Within r2SCAN meta-GGA, Ba$_{2}$LaSbO$_{6}$ [#12] is found to have an energy above hull of 0.0 meV/atom, a cohesive energy of 5.62 eV/atom, a density of 6.49 g/cm³ and a formation energy with spin-orbit coupling of -2.859 eV/atom.
Within r2SCAN+rVV10 shifted to the HSE06 gap, CaSn3Se4 [Pm] is found to have a refractive index at long wavelengths of 4.09, an electronic permittivity of 16.7, a refractive index at 589 nm of 4.62, a birefringence at long wavelengths of 0.505, a birefringence at 589 nm of 0.940 and an onset of direct absorption at 1 per μm of 0.80 eV.
Within r2SCAN meta-GGA, CaZn [Cmcm] is found to have a colour CIELAB (L*) of 88, a colour CIELAB (a*) of 0.00, a colour CIELAB (b*) of 5 and a colour CIELAB (C*) of 5.
Within r2SCAN meta-GGA, Sc$_{3}$AuZn$_{2}$ [#164] is found to have a colour CIELAB (L*) of 73, a colour CIELAB (a*) of 1, a colour CIELAB (b*) of 4 and a colour CIELAB (C*) of 4.
Within r2SCAN+rVV10, Sn$_{3}$O$_{2}$F$_{2}$ [#62] is found to have a volume of 20 Å³/atom.
Within r2SCAN meta-GGA, LaAu$_{4}$In [#216] is found to have a unscreened plasma energy of free electrons of 1.58 eV, a lowest plasmon of 9.66 eV, a plasmonic quality −ε1/ε2 at 633 nm of 0.54, a sunlight absorbed by an opaque piece of 33 %, a daylight through a 10 nm film of 23 % and a mean interband ε2 from 800 to 2500 nm of 68.
Cs$_{2}$Mo$_{7}$O$_{22}$ [#15] was studied in r2SCAN meta-GGA, where its calculated band gap equals 3.1 eV.
Within r2SCAN meta-GGA, MgGaAs [#5] is found to have an energy above hull of 117 meV/atom, a cohesive energy of 2.90 eV/atom and a density of 4.18 g/cm³.